Relaxed structures from a DFT study of N on P's site at the P core of the 30° Shockley partial in BP (F-43m)

They can include metastable forms and reference structures, such as a clean host or a free molecule. Learned potentials proposed many of the starting structures, and made any amorphous part.

The defect in the dipole's cell (B288NP287, charge +2), relaxed in r2SCAN:
576
Lattice="17.1489 -15.7539 0.7958 16.2748 15.7539 -0.6512 0 0 12.8304" pbc="T T T"
P 10.003 7.536 -0.248
B 11.875 8.186 -0.157
B 23.018 8.224 -0.199
P 13.76 4.9 -0.104
P 19.337 4.917 -0.085
B 15.617 5.554 -0.084
B 21.179 5.584 -0.127
P 15.603 7.522 -0.098
P 21.167 7.546 -0.138
B 17.458 8.173 -0.094
P 17.465 10.138 -0.072
P 11.893 10.165 -0.138
B 13.767 10.806 -0.082
B 19.315 10.787 -0.091
P 17.541 2.29 -0.014
B 13.802 2.928 -0.048
B 19.378 2.952 -0.039
P 19.345 12.748 -0.037
P 13.819 12.775 -0.015
B 15.693 13.43 0.006
P 10.284 -0.417 0.146
P 15.784 -0.333 0.087
B 12.096 0.275 0.076
B 17.617 0.324 0.067
B 21.469 -2.282 0.214
B 10.132 -2.454 0.26
P 23.419 -5.551 0.362
B 25.289 -4.866 0.45
B 8.572 -4.755 0.381
N 8.569 -3.102 0.37
P 25.293 -2.863 0.407
P 6.743 -5.574 0.466
B 4.906 -2.362 0.569
B 27.21 -2.253 0.726
P 4.962 -0.37 0.703
B 3.182 0.328 0.784
P 32.97 -0.336 0.922
B 31.152 0.336 0.969
P 3.369 2.304 0.958
B 5.271 2.937 1.031
P 27.367 -0.284 1.089
P 5.309 4.913 1.103
B 27.6 3.027 1.229
P 27.619 4.972 1.259
B 7.188 5.548 1.257
B 9.068 8.209 1.323
P 9.141 2.234 1.431
P 25.769 2.396 1.412
P 10.958 4.897 1.422
B 23.936 5.617 1.371
P 23.924 7.56 1.376
B 10.995 2.923 1.49
B 22.143 2.97 1.504
P 16.556 4.905 1.529
P 22.107 4.931 1.464
B 12.82 5.557 1.481
B 18.403 5.56 1.519
P 12.811 7.531 1.462
P 18.386 7.521 1.506
B 14.674 8.179 1.501
B 20.232 8.176 1.477
P 14.688 10.15 1.525
P 20.231 10.129 1.494
B 16.55 10.799 1.54
P 7.698 -0.581 1.567
B 20.405 0.333 1.642
P 14.754 2.283 1.58
P 20.316 2.298 1.564
B 16.6 2.94 1.577
P 16.595 12.766 1.601
B 18.452 13.422 1.59
B 16.826 -12.772 1.746
P 13.009 -0.349 1.709
P 18.572 -0.329 1.673
P 24.076 -0.276 1.667
B 9.38 0.288 1.716
B 14.843 0.318 1.68
P 14.971 -13.432 1.757
P 16.87 -10.806 1.809
B 18.731 -10.156 1.825
P 18.747 -8.187 1.85
B 15.035 -7.53 1.845
P 15.017 -5.568 1.834
B 16.863 -4.915 1.824
P 11.226 -2.993 1.833
P 16.815 -2.95 1.776
B 7.768 -2.528 1.76
B 13.068 -2.309 1.768
B 18.662 -2.294 1.774
B 13.187 -10.138 1.855
P 13.19 -8.182 1.873
B 9.484 -7.524 1.947
B 20.61 -7.538 1.891
P 20.602 -5.565 1.873
B 11.317 -4.94 1.892
B 22.463 -4.903 1.932
P 22.43 -2.93 1.865
B 24.283 -2.234 1.923
P 24.353 -8.213 2.03
P 9.473 -5.559 1.95
B 25.763 0.536 1.989
P 26.232 -5.552 2.096
B 5.797 -4.984 2.088
P 5.863 -3.051 2.083
B 28.115 -4.923 2.249
P 28.156 -2.948 2.321
B 6.044 0.26 2.273
B 30.057 -2.313 2.39
P 2.272 -0.345 2.369
B 0.454 0.331 2.416
P 30.245 -0.333 2.557
B 28.463 0.34 2.639
P 6.224 2.239 2.625
P 28.514 2.335 2.78
B 8.133 2.863 2.942
P 8.132 4.866 2.904
B 26.696 5.632 2.877
B 24.842 3.118 2.978
P 24.84 5.02 2.971
B 10.003 5.545 2.993
P 10.003 7.537 2.96
B 23.002 8.185 3.008
P 11.956 2.274 3.141
P 23.057 2.335 3.113
P 13.764 4.906 3.104
P 19.338 4.909 3.122
B 15.619 5.559 3.124
B 21.178 5.571 3.079
P 15.606 7.526 3.109
P 21.158 7.527 3.069
B 11.874 8.188 3.052
B 17.461 8.177 3.113
P 17.472 10.143 3.134
P 11.891 10.168 3.072
B 13.765 10.807 3.13
B 19.326 10.793 3.113
B 23.092 0.355 3.218
P 17.545 2.288 3.192
B 13.807 2.938 3.161
B 19.382 2.946 3.166
P 13.813 12.777 3.199
P 19.381 12.756 3.154
B 15.685 13.431 3.219
P 17.731 -13.438 3.341
P 15.798 -0.333 3.288
P 21.303 -0.317 3.281
B 12.061 0.311 3.305
B 17.633 0.323 3.269
B 14.074 -12.761 3.384
B 19.603 -12.779 3.363
P 14.103 -10.799 3.441
P 19.653 -10.812 3.43
B 15.952 -10.148 3.422
P 15.962 -8.183 3.445
B 17.815 -7.533 3.449
P 17.8 -5.567 3.437
B 14.085 -4.92 3.437
P 14.023 -2.959 3.384
P 19.609 -2.949 3.402
B 15.867 -2.298 3.362
B 21.457 -2.281 3.424
P 10.228 -0.378 3.375
B 21.527 -10.171 3.489
P 10.418 -8.175 3.537
P 21.547 -8.193 3.51
B 12.265 -7.533 3.488
P 12.25 -5.582 3.48
B 19.654 -4.915 3.457
P 8.549 -3.012 3.531
B 10.351 -2.336 3.457
B 23.417 -7.54 3.601
P 23.421 -5.551 3.568
B 8.558 -4.961 3.591
P 25.306 -2.874 3.608
P 6.719 -5.622 3.672
B 25.295 -4.872 3.655
B 4.976 -2.354 3.756
B 27.235 -2.265 3.917
P 5.089 -0.378 3.881
B 25.798 0.532 3.878
B 3.256 0.319 3.961
P 27.479 -0.297 4.191
P 32.947 -0.336 4.151
B 31.124 0.336 4.203
P 3.382 2.3 4.156
B 5.276 2.934 4.225
P 5.312 4.913 4.303
B 27.614 3.034 4.405
P 25.792 2.391 4.479
P 27.622 4.977 4.456
B 7.19 5.547 4.462
B 9.068 8.211 4.532
P 9.118 2.229 4.647
P 10.954 4.895 4.632
B 23.934 5.612 4.606
P 23.923 7.552 4.603
B 10.987 2.919 4.7
B 22.138 2.969 4.722
P 16.558 4.907 4.736
P 22.103 4.928 4.681
B 12.819 5.556 4.689
B 18.404 5.56 4.725
P 12.811 7.53 4.669
P 18.385 7.521 4.713
B 14.676 8.179 4.709
B 20.23 8.172 4.684
P 14.692 10.149 4.731
P 20.23 10.126 4.703
B 16.555 10.8 4.746
P 24.181 -0.27 4.764
P 14.761 2.287 4.785
P 20.312 2.296 4.781
B 16.604 2.942 4.784
P 16.607 12.767 4.801
B 18.471 13.424 4.788
P 13.037 -0.342 4.901
P 18.56 -0.33 4.897
B 14.861 0.322 4.876
B 20.387 0.33 4.873
P 14.964 -13.432 4.972
B 16.822 -12.771 4.959
P 16.868 -10.805 5.018
B 18.729 -10.154 5.034
P 15.018 -5.567 5.042
B 16.863 -4.915 5.032
P 11.288 -2.981 5.05
P 16.81 -2.951 4.983
B 13.109 -2.307 4.991
B 18.656 -2.295 4.983
B 9.275 0.279 4.986
B 13.19 -10.136 5.059
P 13.19 -8.182 5.081
P 18.746 -8.185 5.058
B 15.035 -7.529 5.052
B 20.61 -7.535 5.098
P 20.604 -5.561 5.08
B 11.321 -4.94 5.09
B 22.468 -4.898 5.137
P 22.44 -2.921 5.068
B 24.306 -2.226 5.113
P 24.353 -8.213 5.237
B 9.497 -7.559 5.165
P 9.491 -5.619 5.163
B 7.624 -2.427 5.235
P 26.23 -5.549 5.306
B 5.797 -4.986 5.303
P 5.806 -3.046 5.347
B 28.11 -4.917 5.462
P 28.147 -2.939 5.538
B 5.916 0.314 5.549
B 30.043 -2.307 5.605
P 2.304 -0.343 5.554
B 0.483 0.332 5.605
P 7.614 -0.538 5.662
P 30.162 -0.322 5.793
B 28.314 0.363 5.877
P 6.191 2.271 5.85
P 28.468 2.344 5.993
P 8.127 4.873 6.114
B 26.705 5.61 6.09
B 8.121 2.875 6.154
B 24.903 2.964 6.178
P 24.872 4.936 6.176
B 10.002 5.547 6.201
P 10.004 7.537 6.167
B 22.995 8.191 6.217
P 11.967 2.277 6.345
P 23.082 2.313 6.315
P 13.767 4.909 6.312
P 19.333 4.91 6.331
B 15.622 5.56 6.332
B 21.172 5.572 6.288
P 15.606 7.527 6.318
P 21.155 7.527 6.278
B 11.876 8.187 6.258
B 17.461 8.176 6.321
P 17.47 10.142 6.343
P 11.894 10.166 6.277
B 13.769 10.807 6.334
B 19.321 10.791 6.324
B 23.225 0.357 6.4
P 17.54 2.289 6.401
B 13.814 2.943 6.367
B 19.376 2.948 6.376
P 13.824 12.776 6.401
P 19.353 12.754 6.378
B 15.701 13.431 6.422
P 17.74 -13.437 6.544
P 15.786 -0.333 6.502
P 21.374 -0.319 6.469
B 12.124 0.314 6.491
B 17.618 0.323 6.482
B 14.052 -12.767 6.595
B 19.61 -12.78 6.564
P 14.095 -10.802 6.65
P 19.656 -10.812 6.634
B 15.948 -10.151 6.63
P 17.801 -5.565 6.644
B 14.085 -4.92 6.646
P 14.04 -2.957 6.603
P 19.612 -2.946 6.609
B 15.875 -2.298 6.578
B 21.467 -2.282 6.629
P 10.333 -0.367 6.562
B 21.529 -10.172 6.694
P 15.96 -8.184 6.653
P 21.547 -8.193 6.716
B 12.264 -7.538 6.696
B 17.814 -7.533 6.657
P 12.247 -5.582 6.688
B 19.657 -4.913 6.665
B 10.367 -2.344 6.658
P 10.421 -8.196 6.756
B 23.417 -7.54 6.808
P 23.419 -5.55 6.776
B 8.579 -5.022 6.792
P 8.581 -3.111 6.787
P 25.293 -2.862 6.822
P 6.721 -5.627 6.881
B 25.289 -4.866 6.865
B 4.916 -2.347 6.986
B 27.21 -2.253 7.141
P 4.963 -0.352 7.117
B 3.18 0.333 7.199
P 32.973 -0.335 7.338
B 31.154 0.336 7.385
P 3.367 2.31 7.373
B 5.265 2.951 7.446
P 27.367 -0.283 7.505
P 5.306 4.921 7.518
B 27.6 3.029 7.647
P 27.618 4.974 7.679
B 7.187 5.551 7.672
B 9.069 8.21 7.739
P 9.143 2.239 7.846
P 25.769 2.397 7.829
P 10.96 4.901 7.838
B 23.935 5.61 7.789
P 23.923 7.551 7.795
B 10.999 2.928 7.905
B 22.142 2.967 7.92
P 16.557 4.907 7.945
P 22.105 4.926 7.88
B 12.822 5.56 7.897
B 18.403 5.56 7.934
P 12.812 7.533 7.878
P 18.386 7.522 7.922
B 14.676 8.181 7.917
B 20.232 8.174 7.893
P 20.234 10.129 7.911
P 14.691 10.152 7.94
P 7.675 -0.542 8.015
P 14.758 2.287 7.997
P 20.315 2.296 7.981
B 16.602 2.942 7.994
B 16.553 10.801 7.956
P 16.605 12.768 8.02
B 18.469 13.424 8.014
P 13.02 -0.344 8.129
P 18.571 -0.33 8.09
P 24.076 -0.276 8.082
B 9.383 0.29 8.132
B 14.851 0.321 8.098
B 20.404 0.331 8.059
P 14.971 -13.432 8.172
B 16.826 -12.772 8.161
P 16.87 -10.806 8.224
B 18.731 -10.156 8.24
B 16.864 -4.915 8.24
P 16.813 -2.951 8.196
B 13.107 -2.308 8.205
B 18.66 -2.295 8.192
B 13.187 -10.139 8.271
P 13.189 -8.183 8.29
P 18.746 -8.187 8.265
B 15.035 -7.53 8.261
B 20.609 -7.538 8.306
P 15.018 -5.568 8.25
P 20.601 -5.565 8.288
B 11.319 -4.94 8.301
B 22.463 -4.903 8.347
P 11.285 -2.981 8.264
P 22.429 -2.93 8.28
B 24.283 -2.234 8.338
P 24.353 -8.211 8.445
B 9.497 -7.559 8.383
P 9.489 -5.618 8.388
B 7.653 -2.433 8.408
B 25.762 0.537 8.405
P 26.233 -5.551 8.511
B 5.803 -4.981 8.509
P 5.822 -3.037 8.545
B 28.115 -4.922 8.664
P 28.157 -2.948 8.735
B 6.032 0.297 8.692
B 30.059 -2.313 8.804
P 2.277 -0.342 8.787
B 0.456 0.331 8.832
P 30.246 -0.333 8.972
P 6.215 2.259 9.042
B 28.464 0.34 9.054
P 28.515 2.335 9.197
P 8.131 4.869 9.319
B 26.696 5.632 9.307
B 8.129 2.866 9.356
B 24.842 3.118 9.396
P 24.84 5.02 9.391
B 10.003 5.546 9.408
P 10.004 7.537 9.376
B 23.002 8.184 9.426
P 23.057 2.335 9.53
P 13.764 4.906 9.52
P 19.338 4.909 9.538
B 15.619 5.559 9.54
B 21.178 5.57 9.495
P 15.606 7.527 9.525
P 21.158 7.526 9.486
B 11.874 8.188 9.467
B 17.462 8.178 9.529
P 17.473 10.144 9.55
P 11.891 10.168 9.487
B 13.765 10.807 9.545
B 19.328 10.794 9.532
B 23.092 0.355 9.634
P 11.955 2.273 9.557
P 17.545 2.288 9.609
B 13.807 2.938 9.577
B 19.382 2.946 9.583
P 13.814 12.777 9.614
P 19.388 12.757 9.596
B 15.686 13.43 9.634
P 15.799 -0.334 9.707
P 21.303 -0.317 9.697
B 12.06 0.309 9.721
B 17.634 0.323 9.687
P 17.731 -13.438 9.757
B 14.075 -12.761 9.8
B 19.603 -12.778 9.779
P 19.653 -10.811 9.846
B 15.953 -10.148 9.837
P 14.027 -2.96 9.819
P 19.609 -2.949 9.819
B 15.869 -2.299 9.791
B 21.457 -2.281 9.84
P 10.227 -0.381 9.792
P 14.103 -10.799 9.857
B 21.527 -10.169 9.907
P 15.962 -8.183 9.861
P 21.547 -8.192 9.926
B 12.265 -7.533 9.905
B 17.815 -7.533 9.865
P 12.25 -5.581 9.895
P 17.801 -5.567 9.853
B 14.086 -4.92 9.854
B 19.655 -4.915 9.874
B 10.351 -2.339 9.868
P 10.419 -8.176 9.976
B 23.417 -7.54 10.017
P 23.421 -5.551 9.984
B 8.558 -4.962 10.003
P 25.306 -2.875 10.023
P 6.719 -5.622 10.092
B 25.295 -4.872 10.07
P 8.551 -3.013 10.057
B 4.99 -2.353 10.21
B 27.235 -2.265 10.331
P 5.093 -0.377 10.301
B 25.798 0.532 10.294
B 3.258 0.318 10.381
P 27.479 -0.298 10.606
P 32.948 -0.336 10.567
B 31.125 0.336 10.618
P 3.382 2.3 10.574
B 5.275 2.935 10.646
P 5.312 4.913 10.723
B 27.615 3.032 10.823
P 25.793 2.39 10.895
P 27.624 4.974 10.877
B 7.19 5.547 10.878
B 9.068 8.211 10.948
P 10.952 4.891 11.048
B 23.935 5.618 11.024
P 23.924 7.562 11.023
P 9.111 2.224 11.06
B 10.981 2.912 11.114
B 22.139 2.971 11.139
P 22.105 4.932 11.097
B 12.816 5.553 11.104
B 18.403 5.559 11.14
P 12.809 7.528 11.085
P 18.385 7.52 11.129
B 14.674 8.177 11.124
B 20.23 8.173 11.1
P 14.69 10.148 11.146
P 20.228 10.125 11.12
P 24.181 -0.271 11.18
P 14.757 2.283 11.201
P 20.313 2.298 11.197
B 16.602 2.94 11.2
P 16.556 4.905 11.152
B 16.552 10.798 11.161
P 16.601 12.765 11.219
B 18.461 13.422 11.21
P 13.029 -0.35 11.32
P 18.562 -0.329 11.314
B 14.855 0.318 11.294
B 20.388 0.332 11.289
P 14.965 -13.432 11.387
B 16.822 -12.772 11.374
P 16.869 -10.806 11.434
B 16.863 -4.915 11.449
P 16.814 -2.951 11.403
B 13.078 -2.309 11.426
B 18.659 -2.295 11.401
B 9.264 0.272 11.397
B 18.73 -10.154 11.45
B 13.19 -10.136 11.476
P 13.191 -8.181 11.497
P 18.747 -8.185 11.474
B 15.036 -7.53 11.469
B 20.611 -7.535 11.515
P 15.017 -5.568 11.459
P 20.605 -5.562 11.496
B 11.319 -4.94 11.499
P 11.232 -2.992 11.486
P 22.441 -2.921 11.483
B 24.307 -2.227 11.528
B 9.485 -7.523 11.603
P 9.476 -5.56 11.602
B 22.469 -4.898 11.553
P 24.353 -8.213 11.652
P 26.23 -5.549 11.721
B 5.79 -4.989 11.722
P 5.849 -3.058 11.805
B 28.11 -4.918 11.877
B 7.747 -2.532 11.896
P 28.146 -2.939 11.952
B 30.041 -2.308 12.019
P 2.302 -0.346 11.971
B 0.482 0.332 12.021
B 5.928 0.281 11.968
P 7.636 -0.574 12.102
P 30.161 -0.323 12.208
B 28.314 0.361 12.292
P 6.198 2.253 12.264
P 28.47 2.34 12.409
P 8.127 4.869 12.53
B 26.703 5.616 12.505
B 8.121 2.87 12.569
B 24.904 2.966 12.593
P 24.872 4.939 12.592
B 10.001 5.545 12.616
P 23.083 2.315 12.73
B 23.226 0.358 12.815
P 11.948 2.254 12.76
P 21.375 -0.318 12.885
P 17.74 -13.438 12.96
B 14.053 -12.768 13.011
B 19.611 -12.782 12.981
B 15.948 -10.151 13.046
P 14.029 -2.957 13.018
P 19.615 -2.945 13.024
B 15.869 -2.298 12.994
P 14.096 -10.802 13.065
P 19.657 -10.814 13.051
B 21.53 -10.174 13.112
P 15.961 -8.185 13.069
P 21.548 -8.195 13.133
B 12.262 -7.534 13.112
B 17.815 -7.533 13.073
P 12.242 -5.579 13.103
P 17.802 -5.566 13.06
B 14.081 -4.919 13.062
B 19.657 -4.913 13.08
P 10.417 -8.185 13.172
B 23.417 -7.541 13.224
